First-principles data

With PET-OMat-S (machine-learned potential), we obtain for Sc₂TiAl (Fm3̄m) an energy of formation of -0.2 eV/atom.
Calculations on BaPd (R3̄m) with r²SCAN yield an energy of formation of -0.5 eV/atom.
Calculations on L21 MnCo₂Sn (+1.12% shear, axes [110] and [001]) with HSE (remark: doubtful) yield an energy relative to the unstrained cell of 0.546 meV/atom and a shear stress of 1.039 GPa.
Calculations on Cu₂TiSnO₆ (Pmm2) with GGA-PBEsol (remark: not the ground state) yield a net moment of 0.2 μB/atom.
With HISS, we obtain for CdSnPAs (I212121) (+2% biaxial strain in the (100) plane) a computed smallest direct gap of 0.961 eV, an energy relative to the unstrained cell of 5.810 meV/atom and a mean in-plane stress, positive in tension of 1.727 GPa.
Calculations on Sc₆TeO₁₂ (R3̄) with HSE yield a computed smallest direct gap of 5.409 eV.
With HSE, we obtain for Sn₂HfGeP₄ (Cm) a computed band gap of 1.0 eV.
Calculations on Sr₂TeBr₂ (C2/m) with PBEsol+D3 yield a computed band gap of 3.0 eV.
With OFR2, we obtain for K₂NaAgO₂ (P4̄m2) a volume of 17 Å³/atom.
Calculations on Li₅PTe (P4/mmm) with GGA-PBEsol (remark: without LO-TO splitting) yield a top optical phonon of 448 cm-1.
With RPA@r2SCAN, we obtain for CsSrIrH6 (F-43m) an energy of formation of -0.5 eV/atom.
Calculations on MoP₂ (C2/m) with GGA-PBEsol yield a density of states within about 0.2 eV of the Fermi level of 0.223 states/eV per atom, a shear modulus (Hill average) of 126.5 GPa, a Young's modulus (Hill average) of 312.2 GPa, a Drude plasma energy (mean over directions) of 2.547 eV, a resistivity times mean free path, ρλ (mean over directions) of 33.28 10⁻¹⁶ Ω m² and a Poisson's ratio (Hill average) of 0.234.